First-principles data

Q: What does ωB97M-V/SMD//B3LYP-D4 give for Ge–Si bond cleavage in Ge(SiH3)(OH)2-SiH3 (SiGe cluster model) by HO2⁻ in aqueous solution with the anion's O–O bond left intact (3 additional explicit water molecules, 1 M etchant, associative pathway, not the lowest path found) (remark: this method missed its lab check; rough, as a constrained structure stands in for a saddle; ωB97M-V's barriers for Ge and SiGe are far above those from measured etch rates)?
A: The Gibbs free energy of activation ΔG‡ at 25 °C for the greatest climb from the reactants or any previously reached minimum is 89.7 kJ/mol.

Task: estimate the transition-state theory on ωB97M-V//r²SCAN+rVV10 with a CCSD(T) cluster correction result for the reaction O-H* + SiMe3Cl → O-SiMe3* + HCl (first ligand exchange) on α-cristobalite SiO2(101) with 4.9 Q3 silanols (single Si-OH) per nm² (cell cross-section 1.63 nm² parallel to the surface) (remark: r2SCAN+rVV10 missed its lab check on barriers).
Answer: log10 k (s⁻¹) for barrier crossing from the adsorbed state, 300 °C 1.7 and log10 k (s⁻¹) for barrier crossing from the adsorbed state, 400 °C 3.2

Q: What does r²SCAN give for an N vacancy near the interface of Al2O3 on GaN(0001) (6.2 Å into the GaN from interface 2, the N face, (000-1), of GaN against Al2O3, at a site bonded to 4 Ga) (remark: one site in one model; one charge is only metastable; the same calculation in HSE06 missed its lab check)?
A: The ε(+3/+2) − E_VBM, GaN is -0.15 eV, the ε(+3/+1) − E_VBM, GaN is -0.16 eV, the ε(+2/+1) − E_VBM, GaN is -0.17 eV and the ε(0/-1) − E_VBM, GaN is 2.52 eV.

Q: What does r²SCAN+rVV10 give for the reaction Co* + Cl* + CH3OH(g) → Co(OCH3)* + HCl(g) at a top Co atom (originally bonded to 5 Cl) on (10-14)-oriented CoCl2 surface (simulation cell with a 1.49 nm² cross-section parallel to the surface) (remark: not checked against measurements)?
A: The reaction energy of the ligand's uptake is 0.41 eV.

Task: estimate the RPBE//rev-vdW-DF2 result for Ni(Me-amd) adsorbed on Ni(111) (Me-amd: N,N'-dimethylacetamidinate) (remark: the same calculation in rev-vdW-DF2 missed its lab check).
Answer: formation energy relative to Ni(s), CH4(g), NH3(g) and H2(g) 6.29 eV

Task: estimate the rev-vdW-DF2//r²SCAN+rVV10 result for the reaction AlEt3 → C6H14Al* + H* (by C-H scission; AlEt3 = triethylaluminium) at a full inhibitor layer of butanethiol (bound by BuSH → C4H9S* + ½ H2; 5.9 per nm²), less one molecule per cell, on Mo(110) (clean surface) (cell footprint 1.54 nm²) (remark: not checked against measurements; an unconfirmed saddle; the inhibitors move aside, over an unknown barrier; the top may be a constrained point on the way into the layer).
Answer: transition-state level, with the zero of energy at the separated reactants 1.33 eV, activation energy Ea referenced to the adsorbed state 1.86 eV and increase in TS energy caused by the inhibitor, relative to the uninhibited surface, each at its best site 3.18 eV

Q: What does r²SCAN+rVV10//rev-vdW-DF2 give for the reaction 5/2 Mo(s) + CH3OH(g) → Mo2C(s) + 1/2 MoO2(s) + 2 H2(g) (remark: not checked against measurements)?
A: The reaction energy (electronic) is -1.32 eV, the Gibbs free energy change at 200 °C for gaseous reactants and products each at 1 bar is -2.03 eV, the Gibbs free energy change at 300 °C for gaseous reactants and products each at 1 bar is -2.09 eV and the Gibbs free energy change at 400 °C for gaseous reactants and products each at 1 bar is -2.16 eV.

Task: estimate the rev-vdW-DF2//r²SCAN+rVV10 result for the reaction 1/2 F2(g) → F(surface) on initially clean Cu(111) after adsorption of 9.1 F atoms per nm² (simulation cell with a 0.66 nm² cross-section parallel to the surface) (remark: r2SCAN+rVV10 missed its lab check).
Answer: mean ΔE_rxn from zero up to this coverage -2.72 eV and mean energy of reaction for raising the coverage from 6.1 per nm² to this value -2.55 eV

Q: What does r²SCAN give for the O-site N dopant in amorphous InGaZnO (In/Ga/Zn = 1/3/2) (O site, defect-free cell: d(O–Ga) = 1.79 Å, d(O–Zn) = 1.94, 2.10 Å, d(O–In) = 2.41 Å) (remark: a learned potential made the glass; not checked against measurements, and a related check on crystals missed; one site in one model)?
A: The incorporation energy of ½N2 into the O vacancy (initial charge 0, final charge -1, Fermi energy at the CBM, negative if exothermic) is 1.09 eV and the incorporation energy of ½N2 into the O vacancy (initial charge +2, final charge -1, Fermi energy at the CBM, negative if exothermic) is 0.06 eV.

Task: estimate the r²SCAN result for an In atom (bonded to 5 O; 3.69 Å from the defect) at an O vacancy (charge +2; the missing O was bonded to 2 In and 2 Ga; nearest metals In at 2.2 Å, Ga at 2.4 Å, In at 2.5 Å, Ga at 2.6 Å and Ga at 3.4 Å) in a-InGaO (In:Ga = 3:1) (remark: such values missed their lab check, which had only other elements; a learned potential made the glass; includes a lasting rearrangement of the glass; the sign means little, as η is near 1).
Answer: ¹¹⁵In C_Q 183 MHz and quadrupolar asymmetry parameter ηQ 0.90

Q: What does transition-state theory on r²SCAN+rVV10 give for the reaction HfCl4 → HfCl3* + Cl* at a full inhibitor layer of butanal (bound by butanal → C4H7O* + ½ H2; 3.8 per nm²), less one molecule per cell, on Ru(0001) (clean surface) (in-plane cell area 1.57 nm², pressure of the gas 10 Pa) (remark: not checked against measurements; from a constrained structure, not a true saddle; the inhibitors move aside, over an unknown barrier; the product can fall back, so it assumes a further step that takes 1 s; with estimated vibrations)?
A: The log10 of the site-normalized net reaction rate in s⁻¹ at 150 °C, with competing channels neglected is 1.9, the log10 of the site-normalized net reaction rate in s⁻¹ at 250 °C, with competing channels neglected is 1.7 and the log10 of the site-normalized net reaction rate in s⁻¹ at 350 °C, with competing channels neglected is 1.5.

Q: What does HSE06 at r²SCAN's lattice give for the H_i–V_Zn pair in wurtzite zinc(II) oxide (P6_3mc) (charge -1, Cs symmetry, local vibrational mode: the 3rd highest of 5 found about its light atoms, a bend or wag of H across its bond to O) (remark: further local modes may be missing)?
A: The wave number within the harmonic approximation is 898 cm⁻¹.

Q: What does RPBE + transition-state theory with r²SCAN vibrations give for the Lu vacancy on Lu-terminated CrB-type LuSi(010) (ideal cut, lowest-energy termination) (remark: the same calculation in r2SCAN missed its lab check on pure metals' adatoms; uses lower magnetic states in which it wasn't relaxed; this ideal face wouldn't be stable in equilibrium)?
A: The log10 of the defect diffusion coefficient in cm²/s at 300 °C perpendicular to [001] is -25.5, the log10 of the mass-transfer surface diffusivity δs·Ds in cm^3/s across [001] at 100 °C, stoichiometric composition is -50.4, the log10 of the mass-transfer surface diffusivity δs·Ds in cm^3/s across [001] at 300 °C, stoichiometric composition is -36.0 and the log10 of the mass-transfer surface diffusivity δs·Ds in cm^3/s across [001] at 400 °C, stoichiometric composition is -32.0.

Task: estimate the RPBE//rev-vdW-DF2 result for the reaction Si3H8* → SiH3SiH2SiH2* + H* on Si-terminated C54-TiSi2(111) precovered with 10.3 Cl per nm² (1.36 nm² cell) (remark: not checked against measurements; the surface itself rearranges; the layer rearranges into a lower form than its reference; an adsorbed state may be short-lived; it may split as it lands; the layer has a lower arrangement that the search missed; may include a further rebuilding of the surface).
Answer: ΔrE for separately adsorbed species 1.11 eV

Q: What does LDA give for anatase TiO2 with 4 Al for Ti and 2 O vacancies in 8 formula units (lowest arrangement found, stress-free, space group P1, the ideal anatase cell's axes a ≤ b, single domain at 0 K and fixed strain) (remark: the same calculation in r2SCAN+rVV10 missed its lab check; the anatase cell is probably only metastable; the anatase cell is partly reconstructed)?
A: The effective dielectric constant along the b axis over a ±1 MV/cm field range is 16.7, the ΔPb at 1 MV/cm (stiffer polarity) is 1.38 μC/cm2, the energy-storage density W at E = 1 MV/cm (E ∥ b, stiffer polarity) is 0.69 J/cm³, the induced dipole moment per unit volume at 1 MV/cm along the dielectrically softer sense of b is 1.40 μC/cm2 and the charged energy density for a b-axis field of 1 MV/cm with the dielectrically softer polarity is 0.70 J/cm³.

Q: What does LDA give for lanthanum and germanium co-doped monoclinic Hf0.5Zr0.5O2 (P21/c) on 6.25% and 3.12% of cation sites respectively, with 1.56% of O sites vacant for charge compensation (stress-free, Zr15Hf14La2GeO63 SQS supercell, one configuration) (remark: not checked against measurements)?
A: The ε∞ (mean) is 5.11.

Task: estimate the r²SCAN+rVV10//rev-vdW-DF2 result for the surface reaction Al(CH3CH(CH2)CH3)Cl(ads) → Al(CH3CH(CH2)CH3)(ads) + Cl(ads) on RhAl(110) with Al/Rh termination (remark: this method puts whole depositions too far uphill).
Answer: ΔrE for separately adsorbed species -0.15 eV

Task: estimate the HSE06 ΔSCF on r²SCAN geometries result for the nearest metal to an H on metal at an O vacancy holding two H (charge +2) in amorphous InGaZnO4 cooled from the melt at 270 K/ps (remark: not checked against measurements; a learned potential made the glass; without the cell's charged background, about 0.2 eV higher per unit of positive charge; some sites include a lasting rearrangement of the glass).
Answer: Ga 2p core-level shift (CLS) averaged over 5 Ga sites and referenced to the mean Ga binding energy in the defect-free film 0.42 eV, Ga 2p BE shift vs. the defect-free film's Ga mean (lowest of 5 Ga sites) 0.19 eV and Ga 2p binding energy minus its mean over Ga atoms in the defect-free film, highest of 5 sites where the atom in question is Ga 0.63 eV

Q: What does ωB97M-V//ωB97X-D3(BJ) give for gaseous MoCpF (name: (cyclopentadienyl)fluoromolybdenum) (remark: the singlet is spin-contaminated, so the true gap is probably about twice this)?
A: The triplet-to-singlet electronic energy change is 0.18 eV.

Q: What does CCSD(T)//ωB97X-D3(BJ) give for H atom loss from gaseous BHBr to form BBr (remark: not checked against measurements)?
A: The 0 K bond dissociation energy is 2.66 eV.

Task: estimate the HSE06 result for the molecular O2 interstitial defect in amorphous GaZnO (Ga/Zn = 2/1) (EF = EC, O2 gas reference, site bordering a void, molecular O2 with S = 1 for q = 0, O–Zn bond length 2.34 Å, other O without metal bonds) (remark: a learned potential made the glass; not checked against measurements, and a related check on crystals missed; without dispersion; one site in one model; includes a lasting rearrangement of the glass).
Answer: formation energy in charge state 0 1.19 eV

Task: estimate the ωB97X-D3(BJ) result for an intermediate of the gas-phase ligand exchange InCl3 + AlH(CH3)2 → InHCl2 + Al(CH3)2Cl (singlet, with both the old and the new bonds).
Answer: aluminum–chlorine distance for the bond that the reaction forms 2.29 Å and Al-Cl Mayer bond order (bond formed by the reaction) 0.69

Task: estimate the r²SCAN+rVV10 result for polar o-phase HfO2 with Zr replacing 25% of the cations plane by plane, in adjacent cation planes normal to its b axis (unstressed Hf24Zr8O64 supercell, single-domain, long axis labelled 1, positive 3 along the polarization relative to the fluorite parent phase) (remark: not checked against measurements).
Answer: piezoelectric coefficient e33 -1.47 C m⁻², piezoelectric coefficient e31 -1.58 C m⁻², piezoelectric coefficient e32 -1.54 C m⁻², piezoelectric coefficient e15 -0.23 C m⁻² and piezoelectric coefficient e24 0.66 C m⁻²

Q: What does HSE06 ΔSCF on r²SCAN geometries give for a Ga atom (neighbours O at 1.83, 1.88 and 1.88 Å; H at 1.58 Å; nearest metal Zn at 2.89 Å; 1.58 Å from the defect) at an O vacancy holding one H (charge +1; as H on metal; the missing O was bonded to 1 In, 2 Ga and 1 Zn; nearest metals Ga at 1.8 Å, Zn at 2.0 Å, Ga at 2.3 Å, In at 2.6 Å and In at 3.3 Å) in amorphous In-Ga-Zn oxide (In:Ga:Zn = 2:1:3) (remark: not checked against measurements; a learned potential made the glass; without the cell's charged background, about 0.2 eV higher per unit of positive charge)?
A: The ΔEB(Ga 2p) with respect to the pristine-film Ga average is 0.07 eV.